Simulation summary

crystal	space group	method	number of electrons in occupied 5p states per Ba atom	Ba 5p-band center vs. E$_{F}$ (occupied states) [eV]	number of electrons in occupied 4d states per Ag atom	Ag 4d-band center vs. E$_{F}$ (occupied states) [eV]	number of electrons in occupied 3d states per Zn atom	Zn 3d-band center vs. E$_{F}$ (occupied states) [eV]
BaAg2Zn4	I4/mmm	DFT-r2SCAN	6.0	-13.54	9.9	-4.84	10	-7.49